Computed values

[DFT (r2SCAN)] Ca2RuIrO6 (space group C2/m): volumetric mass density = 6.94 g/cm³, decomposition energy (negative if stable) = 6 meV/atom, atomization energy per atom = 5.44 eV atom⁻¹
[hybrid DFT (HSE06)] Mg2Cr3O8 (space group P63mc) (remark: the magnetic order is undecided): maximum local moment m_max = 1.74 μ_B, magnetisation μ0M = 0.52 T, ferromagnetic stabilization energy relative to the lowest competing magnetic order = 0.0 meV per magnetic atom